Simulation summary

reaction GaCl3(PH3)(g) → GaCl3(g) + PH3(g) by CCSD(T)//ωB97X-D3(BJ) (remark: not checked against measurements) => ΔE_diss(0 K) 0.67 eV
gaseous ZnEt(NEtMe)⁺, doublet, cation of: ethyl(ethylmethylamido)zinc by ωB97X-D3(BJ) => zero point energy (ZPE) 4.744 eV
an O vacancy near the interface of Al2O3 on Al0.25Ga0.75N(0001), 1.1 Å into the amorphous Al2O3 from interface 2, the N face, (000-1), of Al0.25Ga0.75N against Al2O3, at a site bonded to 3 Al, Fermi level at the VBM of Al0.25Ga0.75N, against O2 molecules by HSE06 hybrid DFT (remark: one site in one model; the defect moves or rebonds away from this site; not checked against measurements) => E_form(q = +1) 4.34 eV, E_form(q = 0) 5.86 eV, E_form(q = -1) 9.85 eV
NiCl2(10-14) with one added NiCl2 unit, reaction Ni(PMe3)* + PMe3(g) → Ni(PMe3)2* at the added Ni atom (originally bonded to 4 Cl), 1.44 nm^2 surface supercell by RPBE//r2SCAN+rVV10 (remark: not checked against measurements; another spin state is close in energy) => reaction energy of ligand uptake -0.49 eV